Computed values

PbSi2C3 (Imm2), +2.4% uniaxial strain along [010] | DFT-PBE (remark: without LO-TO splitting) | ω_max(Γ): 780 cm^-1
CoPd3 (Pm-3m) | MACE-MPA-0 (machine-learned potential) | atomic volume: 14.6 Å3/atom
orthorhombic HfSnO₄ (#59), pressurized to 8 GPa | SevenNet-0 (machine-learned potential) | atomic volume: 11.1 Å3/atom
tetragonal Pb₂TiSnO₆ (#99) | LDA+U | hole effective mass m_h* harmonically averaged over directions: 0.668 m0
B3AlP4 (P-4m2) | DFT-PBEsol | isotropic shear modulus μ (Hill approximation): 104.9 GPa | Young's modulus E in the Hill approximation: 251.9 GPa | elastic constant C11: 300.1 GPa | elastic constant C12: 31.34 GPa | elastic constant C13: 77.84 GPa
wurtzite AlP (P63mc) | PBE0 | calculated E_gap: 3.38 eV; vs lab value: AlP (F-43m): band gap 2.45 eV (300 K, indirect)
Ba2ZrTiO6 (P4/mmm) | DFT (LDA) | calculated minimum direct energy gap: 2.225 eV
CuZn2GaS4 (I-42m), +1.5% uniaxial strain along [001], other dimensions held | DFT-PBEsol (remark: doubtful) | direction-averaged optical dielectric constant: 7.235 | direction-averaged n(0): 2.690
InB3N4 (P3m1) | SevenNet-l3i5 (machine-learned potential) | lowest optical phonon frequency at Γ (imaginary shown as negative): 99.24 cm^-1
MnPtSb (P-43m) | PET-OMat-S (machine-learned potential) | heat of formation: -0.19 eV atom⁻¹
trigonal SnO₂ (#154) | DFT-HSE06 | calculated E_gap: 3.39 eV; vs lab value: SnO2 (phase not stated): band gap 3.5 eV (before swift heavy ion irradiation)
cubic SrB₆ (#221) | DFT-PBE | lowest optical phonon frequency at Γ (imaginary shown as negative): 157.6 cm^-1
orthorhombic Sn₂GeSiO₈ (#35) | SevenNet-l3i5 (machine-learned potential) | atomic volume: 10.7 Å3/atom
monoclinic TaNbC (#11) | DFT-PBE | atomic volume: 14.1 Å3/atom
MnFe3 (Pm-3m) | MACE-MPA-0 (machine-learned potential) | lowest optical phonon frequency at Γ (imaginary shown as negative): 131.2 cm^-1
Tl3TaSe4 (I-43m), on the lattice of Tl3VSe4 | DFT-PBEsol (remark: without LO-TO splitting) | ω_max(Γ): 276 cm^-1